## Bi₁₇GdSb₆Se₃₆ (No. 6)
r²SCAN+rVV10 results
remark: the magnetic order is undecided
maximum on-site magnetic moment: 7.00 μB
Js: 0.05 T
energy change from FM to the most stable non-FM ordering: 0.0 meV per magnetic atom